Calculated properties

With DFT (PBEsol), we obtain for Ge₃Sc₂Se₃Te₃ (C2/m) (+1.6% [001] uniaxial strain) a calculated smallest valence-to-conduction band gap at the same k-point of 0.566 eV.
As measured, unstrained PbCl2 (orthorhombic, Pnma) has a band gap of 4.88 eV (298 K). Calculations on lead(II) chloride (PbCl₂) (Fm3̄m) (-1.5% [110] uniaxial strain) with r2SCAN meta-GGA yield a calculated smallest valence-to-conduction band gap at the same k-point of 4.446 eV.